crystal & space group & theory & lowest optical-branch frequency at the BZ center (negative for an imaginary mode) [cm-1] \\
\hline
rhombohedral CB$_4$Cl$_6$O & R3m & r²SCAN+D3(BJ) & 34.10 \\